- tetragonal strontium titanium oxide, La<sub>Sr</sub> defect, 1 out of 8: GGA-PBEsol (remark: doubtful) total spin magnetic moment of the cell 0.192 μB, max. atomic spin moment m<sub>s</sub> 0.018 μB
- Ti2SnPtS8 (P3m1), neutral S vacancy (site 1 of 8), 36-atom cell: r²SCAN total spin magnetic moment of the cell 2 μB, max. atomic spin moment m<sub>s</sub> 0.571 μB
- scandium trifluoride (#221), Sn<sub>Sc</sub> defect, 1 out of 8: GGA-PBEsol (remark: doubtful) total spin magnetic moment of the cell 0.481 μB, max. atomic spin moment m<sub>s</sub> 0.128 μB
- pyrochlore indium pyrosilicate, Co<sub>Si</sub> defect, 1 out of 8: r²SCAN+rVV10 total spin magnetic moment of the cell 1 μB, max. atomic spin moment m<sub>s</sub> 0.826 μB
- RaSrHfSnO6 (F-43m), Bi substituting for Hf, 1 in 4: GGA-PBEsol total spin magnetic moment of the cell 0.925 μB, max. atomic spin moment m<sub>s</sub> 0.196 μB
- SrCu2O2 (I41/amd), Rb substituting for Sr, 1 in 6: r²SCAN total spin magnetic moment of the cell 1 μB, max. atomic spin moment m<sub>s</sub> 0.132 μB
- uranium nitride chloride (#129), S<sub>N</sub> defect, 1 out of 8: HSEsol total spin magnetic moment of the cell 17 μB, max. atomic spin moment m<sub>s</sub> 1.735 μB
- H<sub>3</sub>ILiN (#4), Ni<sub>Li</sub> defect, 1 out of 12: LDA+U total spin magnetic moment of the cell 1 μB, max. atomic spin moment m<sub>s</sub> 0.944 μB
- caesium zirconate (#63), Sc<sub>Zr</sub> defect, 1 out of 6: r²SCAN+D3(BJ) total spin magnetic moment of the cell 1 μB, max. atomic spin moment m<sub>s</sub> 0.680 μB
- TlPbBr3 (Cmcm), S substituting for Br (2-fold site), 1 in 18: BLYP total spin magnetic moment of the cell 1 μB, max. atomic spin moment m<sub>s</sub> 0.331 μB
- Se<sub>3</sub>Te<sub>5</sub>Zn<sub>8</sub> (#156), Sb<sub>Te</sub> defect (site 5 of 5), 1 out of 15: GGA-PBEsol (remark: doubtful) total spin magnetic moment of the cell 0.335 μB, max. atomic spin moment m<sub>s</sub> 0.058 μB
- Mo<sub>2</sub>O<sub>9</sub>Zn<sub>3</sub> (#11), Rh<sub>Zn</sub> defect (site 3 of 3), 1 out of 6: r²SCAN total spin magnetic moment of the cell 1 μB, max. atomic spin moment m<sub>s</sub> 0.681 μB
- MoReS<sub>6</sub>Ta, neutral Mo<sub>S</sub> defect (next to 1 Re and 2 Ta) in a sheet, 27 atoms per supercell: PBEsol+SOC total spin magnetic moment of the cell 1.991 μB, max. atomic spin moment m<sub>s</sub> 1.630 μB, largest single-atom μ<sub>orb</sub> (magnitude) 0.007 μB
- huanzalaite (magnesium tungsten oxide), Sb<sub>W</sub> defect, 1 out of 4: vdW-DF-cx total spin magnetic moment of the cell 1 μB, max. atomic spin moment m<sub>s</sub> 0.284 μB
- monoclinic Gd2O3 (C2/m), Sc substituting for Gd (site 1 of 3), 16.7% Sc: r²SCAN total spin magnetic moment of the cell 35 μB, max. atomic spin moment m<sub>s</sub> 6.752 μB
- AlGaS<sub>3</sub> (#155), P<sub>S</sub> defect (site 1 of 2), 1 out of 24: LDA total spin magnetic moment of the cell 1 μB, max. atomic spin moment m<sub>s</sub> 0.537 μB
- K2SnSeTe (P-1), P substituting for Se, 1 in 6: LDA (remark: doubtful) total spin magnetic moment of the cell 0.001 μB, max. atomic spin moment m<sub>s</sub> 0.000 μB
- F<sub>3</sub>FrMn (#221), Fe<sub>Mn</sub> defect, 1 out of 6: MGGAC total spin magnetic moment of the cell 0.971 μB, max. atomic spin moment m<sub>s</sub> 4.645 μB
- In5Ga3Se5S3 (P3m1), neutral In vacancy (site 4 of 5), 48-atom cell: r²SCAN (remark: doubtful: the moment doesn't fit the electron count, so bands are partly filled on this k-mesh) total spin magnetic moment of the cell 0.875 μB, max. atomic spin moment m<sub>s</sub> 0.090 μB
- monoclinic InVO4 (C2/m), Zr substituting for In (site 2 of 2), 1 in 4: r²SCAN total spin magnetic moment of the cell 1 μB, max. atomic spin moment m<sub>s</sub> 0.364 μB
- Al6C3N2 (R-3m), Cu substituting for Al (next to 3 C), 4.17% Cu: r²SCAN+D3(BJ)-ATM (remark: doubtful: the moment doesn't fit the electron count, so bands are partly filled on this k-mesh) total spin magnetic moment of the cell 0.875 μB, max. atomic spin moment m<sub>s</sub> 0.195 μB
- double perovskite La<sub>2</sub>NiO<sub>6</sub>Ru, Fe<sub>Ni</sub> defect, 1 out of 4: r²SCAN total spin magnetic moment of the cell 18 μB, max. atomic spin moment m<sub>s</sub> 3.870 μB
- 2H-WS2 (P63/mmc), Mg substituting for W, 1 in 8: rVV10 (remark: doubtful) total spin magnetic moment of the cell 0.322 μB, max. atomic spin moment m<sub>s</sub> 0.062 μB
- Ge<sub>3</sub>HfN<sub>8</sub>Si<sub>2</sub> (#160), neutral V<sub>Si</sub> defect (6-fold site), 28 atoms per supercell: GGA-PBEsol (remark: doubtful: the moment doesn't fit the electron count, so bands are partly filled on this k-mesh) total spin magnetic moment of the cell 1.809 μB, max. atomic spin moment m<sub>s</sub> 0.349 μB
- Br6CaGeNa2 (R3), Se-for-Br substitution (site 1 of 2), 1 out of 18: vdW-DF-C09 total spin magnetic moment of the cell 1 μB, max. atomic spin moment m<sub>s</sub> 0.272 μB
- O<sub>5</sub>TaV (#62), Sn<sub>V</sub> defect, 1 out of 4: GGA-PBEsol (remark: doubtful) total spin magnetic moment of the cell 0.250 μB, max. atomic spin moment m<sub>s</sub> 0.041 μB
- thortveitite-type indium digermanate (#12), C<sub>O</sub> defect (site 2 of 3), x_C = 7.14%: r²SCAN total spin magnetic moment of the cell 2 μB, max. atomic spin moment m<sub>s</sub> 1.030 μB
- NaLiY2F8 (Cmcm), O substituting for F (next to 1 Na and 2 Y), 1 in 16: MS0 total spin magnetic moment of the cell 1 μB, max. atomic spin moment m<sub>s</sub> 0.710 μB
- Mg<sub>3</sub>O<sub>4</sub>V (#65), Ta<sub>V</sub> defect, 1 out of 4: PBEsol+U total spin magnetic moment of the cell 0.042 μB, max. atomic spin moment m<sub>s</sub> 2.615 μB
- K2AlH5 (P4/mmm), Si substituting for Al, 1 in 4: GGA-PBEsol (remark: doubtful) total spin magnetic moment of the cell 0.407 μB, max. atomic spin moment m<sub>s</sub> 0.015 μB
- HLaO (#216), N<sub>O</sub> defect, 1 out of 8: mBJ total spin magnetic moment of the cell 0.999 μB, max. atomic spin moment m<sub>s</sub> 0.668 μB
- In<sub>2</sub>MnO<sub>6</sub>Zn (#146), Pb<sub>In</sub> defect (site 1 of 2), 1 out of 8: GGA-PBEsol total spin magnetic moment of the cell 11 μB, max. atomic spin moment m<sub>s</sub> 2.507 μB